Simulation summary

[DFT (r2SCAN)] tetragonal Sc₂Te (space group I4/mmm): calculated bandgap energy = 0.00 eV
[hybrid DFT (HSE06)] IrCo₂Al, (110)-oriented film, ~7 Å thick, outermost Al replaced by Cu: calculated bandgap energy = 0.00 eV
[PBEsol+D3(BJ)] orthorhombic Rb₂GeClBr₃(100) slab (space group Immm), 5.2 Å thick layer: calculated bandgap energy = 2.02 eV
[HSE03] tetragonal Hf₄ZnGa(101) slab (space group P4/mcc), 6.1 Å thick layer: calculated bandgap energy = 0.00 eV
[HSE12s] Sc2SiSe (space group R-3m), (11-20) surface, 11.3 Å film: calculated bandgap energy = 0.00 eV
[HSE12] rutile SnO2 (space group P42/mnm): calculated bandgap energy = 3.44 eV; vs measured: band gap = 3.6 eV (rutile, direct, low temperature)
[BEEF-vdW] tetragonal RhCoNiAl₃(110) slab (space group P4mm), 4.1 Å thick layer: calculated bandgap energy = 0.00 eV
[DFT (r2SCAN)] rhombohedral CuAlF₆(112̄0) slab (space group R3̄), 9.7 Å thick layer: calculated bandgap energy = 0.60 eV
[hybrid DFT (HSE06)] TaNb5Mo6 (space group Immm), (001) surface, 20.3 Å film: calculated bandgap energy = 0.00 eV
[hybrid DFT (HSE06)] trigonal Cs₂La₂SnPbF₁₂ (space group P3): calculated bandgap energy = 5.48 eV
[HSEsol] tetragonal SrRhGa₃(100) slab (space group I4mm), 10.8 Å thick layer: calculated bandgap energy = 0.00 eV
[r²SCAN+D3(BJ)] tetragonal Nb₂Se (space group P4/nmm), two-dimensional structure, 1-layer: calculated bandgap energy = 0.00 eV
[DFT (r2SCAN)] rhombohedral Au₃AgZn₄ (space group R3̄m): calculated bandgap energy = 0.00 eV
[r²SCAN+D3(BJ)] tetragonal CaMgPt₂Al (space group I4̄m2): calculated bandgap energy = 0.00 eV
[hybrid DFT (HSE06)] orthorhombic V₁₁Ru(001) slab (space group Immm), 6.2 Å thick layer: calculated bandgap energy = 0.00 eV
[rVV10] PbAt2 (space group P63mc), sheet, 1 layer: calculated bandgap energy = 1.94 eV
[hybrid DFT (HSE06)] tetragonal AuCu₃Al₂(001) slab (space group I4₁/amd), 23.0 Å thick layer: calculated bandgap energy = 0.00 eV
[DFT-LDA] tetragonal RhPt₃(100) slab (space group I4/mmm), 9.7 Å thick layer: calculated bandgap energy = 0.00 eV
[HSEsol] orthorhombic BaIrAs₂(001) slab (space group Cmcm), 6.8 Å thick layer: calculated bandgap energy = 0.00 eV
[hybrid DFT (HSE06)] monoclinic silver bismuth tungstate (space group C2/m): calculated bandgap energy = 3.93 eV
[HISS] tetragonal Ti₂GeO₆(001) slab (space group P4₂/mnm), 17.6 Å thick layer: calculated bandgap energy = 3.81 eV
[HISS] rhombohedral FeIr₂Pd(112̄0) slab (space group R3m), 4.0 Å thick layer: calculated bandgap energy = 0.00 eV
[hybrid DFT (HSE06)] orthorhombic In₅P₂Sb₃(010) slab (space group Immm), 11.5 Å thick layer: calculated bandgap energy = 0.00 eV
[SOGGA] rhombohedral Sc₄Ag₂ZnGa(112̄0) slab (space group R3̄m), 4.7 Å thick layer: calculated bandgap energy = 0.00 eV
[DFT (r2SCAN)] monoclinic Y₃Ag₂Si₄(010) slab (space group C2/m), 8.4 Å thick layer: calculated bandgap energy = 0.00 eV
[r²SCAN+D3(BJ)] orthorhombic C₂N₂H₅Cl (space group Cmc2₁), two-dimensional structure, 2 ML: calculated bandgap energy = 4.73 eV
[HSE06+D3] monoclinic TiSnSe₄ (space group P2/c), two-dimensional structure, 2 ML: calculated bandgap energy = 0.93 eV
[DFT (r2SCAN)] orthorhombic NbVMo₂Pt₈ (space group Fmmm): calculated bandgap energy = 0.00 eV
[hybrid DFT (HSE06)] tetragonal NaH₃ZnO₃ (space group P4₂bc): calculated bandgap energy = 5.16 eV
[HSE12] monoclinic Hf₄ZrC₂N₃(100) slab (space group C2/m), 9.3 Å thick layer: calculated bandgap energy = 0.00 eV
[HISS] trigonal HgZn₂S₃ (space group P3m1): calculated bandgap energy = 2.16 eV
[MVS] tetragonal HfGaAl(001) slab (space group P4/nmm), 20.9 Å thick layer: calculated bandgap energy = 0.00 eV